Calculated properties

Crystal; Method; Remark; Log10 of the forward rate constant in s⁻¹ (200 °C); Log10 of the forward rate constant in s⁻¹ (300 °C); Log10 of the forward rate constant in s⁻¹ (400 °C); Log10 of the backward rate constant in s⁻¹ (300 °C, per site at unit coverages)
dissociation of adsorbed COOH into CO2* and H* on Al-terminated ZrAl3(110) (D0₂₃ structure); harmonic transition-state theory on RPBE//rev-vdW-DF2; -; 0.1; 2.4; 4.0; 2.5
SiI2CH3(ads) → SiICH3(ads) + I(ads) on Si-terminated Mo5Si3(110); harmonic transition-state theory on rev-vdW-DF2; this method missed its lab check on barriers; 11.0; 11.3; 11.5; 1.1